First-principles data

* H2F3⁻-induced splitting of the Si–N bond of the water-solvated silicon nitride cluster Si(NHSiH3)F2-NHSiH3, extra explicit waters: 3, etchant: 1 M, mechanism: associative: ωB97M-V/SMD//B3LYP-D4 (remark: this method missed its lab check; no saddle was found, so a constrained structure stands in for it) electronic energy ΔE of transition state 5 (Si–N scission) with respect to the free reactants -102.7 kJ/mol